Simulation summary

| Formula | Symmetry | System | Method | Remark | Result |
|---|---|---|---|---|---|
| monoclinic Sn2Si4C5Ge | Pm, monoclinic | under uniaxial strain of +1% in the [100] direction, other dimensions fixed | LDA | - | density of states N(E) averaged over approximately EF ± 0.4 eV 0.086 states/eV per atom |
| orthorhombic Au2Pd2SnSb | Pmm2, orthorhombic | at the lattice parameters of Au2In2SnSb | r²SCAN | - | density of states N(E) averaged over approximately EF ± 0.4 eV 0.485 states/eV per atom |
| cubic Zr3Cu2Zn | Fd-3m, cubic | external pressure of 9 GPa | LDA | - | density of states N(E) averaged over approximately EF ± 0.4 eV 0.924 states/eV per atom |
| tetragonal LuBa2Cu3O6 | P4/mmm, tetragonal | -2.4% (001) biaxial strain | r²SCAN | doubtful: the average over energy may be far from the value at the Fermi level itself, and can even change the other way | density of states N(E) averaged over approximately EF ± 0.4 eV 0.221 states/eV per atom |
| MoReS3Se | P3m1 | +3.6% biaxial strain in the (0001) plane | GGA-PBE | doubtful | density of states N(E) averaged over approximately EF ± 0.4 eV 0.468 states/eV per atom; spin polarisation near the Fermi level 17.37 % |
| tetragonal Be12Co | I4/mmm, tetragonal | (001) plane strained biaxially by -1.5%, remaining dimensions unchanged | WC | - | density of states N(E) averaged over approximately EF ± 0.4 eV 0.164 states/eV per atom; ΔE vs. the undeformed cell 4.516 meV/atom; average in-plane normal stress (+ tensile, − compressive) -6.112 GPa |
| monoclinic HfZr2CN2 | C2/m, monoclinic | +1% (001) biaxial strain | GGA-PBE | - | density of states N(E) averaged over approximately EF ± 0.4 eV 0.278 states/eV per atom |
| Ir2CoNi5Si8 | Pm | +4.5% biaxial strain in the (001) plane | optB88-vdW | - | density of states N(E) averaged over approximately EF ± 0.4 eV 0.351 states/eV per atom |
| LiAg3Ir2O6 | C2/m | -2% uniaxial strain along [010] | GGA-PBEsol | - | density of states N(E) averaged over approximately EF ± 0.4 eV 0.481 states/eV per atom; spin polarisation near the Fermi level -39.28 %; maximum spin magnetic moment on a single atom 0.619 μ_B |
| monoclinic Li3Cu4NbO8 | C2/m, monoclinic | uniaxial strain ∥ [001]: +2.4% | GGA-PBEsol | - | density of states N(E) averaged over approximately EF ± 0.4 eV 0.253 states/eV per atom; spin polarisation near the Fermi level 4.54 %; maximum spin magnetic moment on a single atom 0.528 μ_B; ΔE vs. the undeformed cell 2.372 meV/atom; longitudinal stress in uniaxial tension (+) or compression (−) 3.394 GPa |
| monoclinic WPt6Al6 | Cm, monoclinic | -3% (001) biaxial strain | AM05 | - | density of states N(E) averaged over approximately EF ± 0.4 eV 0.437 states/eV per atom |
| trigonal Ag5Pb2O6 | P-31m, trigonal | -1.5% (11-20) biaxial strain | GGA-PBE | - | density of states N(E) averaged over approximately EF ± 0.4 eV 0.115 states/eV per atom; ΔE vs. the undeformed cell 2.992 meV/atom; average in-plane normal stress (+ tensile, − compressive) -1.883 GPa |
| NbPt3SSe7 | P3m1 | - | rev-vdW-DF2 | - | density of states N(E) averaged over approximately EF ± 0.4 eV 0.347 states/eV per atom |
| orthorhombic HfNbTi2O8 | Pmmm, orthorhombic | +2% (001) biaxial strain | LDA | - | density of states N(E) averaged over approximately EF ± 0.4 eV 0.455 states/eV per atom |
| PtFeNi2 | Pmmm | - | LAK | not the ground state | density of states N(E) averaged over approximately EF ± 0.4 eV 0.966 states/eV per atom; maximum spin magnetic moment on a single atom 3.312 μ_B |
| orthorhombic La-123 | Pmmm, orthorhombic | (001) plane strained biaxially by +3%, remaining dimensions unchanged | GGA-PBEsol | doubtful | density of states N(E) averaged over approximately EF ± 0.4 eV 0.417 states/eV per atom; ΔE vs. the undeformed cell 22.45 meV/atom |